Te substituting for P in SrGaP in Pnma (1 in 8) was studied in r²SCAN+rVV10+SOC, where its theoretical E_gap (HOMO-LUMO) equals 0.000 eV.

TiAl₃Cu in Cm was studied in EAM (force field), where its average volume per atom equals 16.1 Å^3/atom.

Within DFT-LDA, a sheet of HfS2 in R-3m (2 layers) is found to have an average electron effective mass of 0.37 m₀.

Co_Ga in CaGaAlS₄ in C2/c (site fraction 1/6) was studied in GGA-PBEsol, where its total spin magnetic moment of the cell equals 4 μ_B and its maximum spin magnetic moment on a single atom equals 2.332 μ_B.

Within HSE06 hybrid DFT, a sheet of AuTlBr₄ in C2/m (N = 4 layers) is found to have a theoretical VBM–CBM gap of 1.52 eV.

Within TPSS, a neutral Ca vacancy in Ca2NBr in R-3m (28-atom cell, from the pure elements) (remark: doubtful: it includes the strain energy of another functional's geometry) is found to have an E_form of 4.82 eV.

Zr₂SOH₂Br₂ in Pm was studied in GW (G₀W₀@r²SCAN), where its theoretical VBM–CBM gap equals 3.76 eV.

The (11-20) surface of AuInSn2 in R3m (6.5 Å film) was studied in r2SCAN meta-GGA (remark: doubtful), where its electronic density of states near the Fermi level (within about 0.2 eV) equals 0.224 states/eV per atom.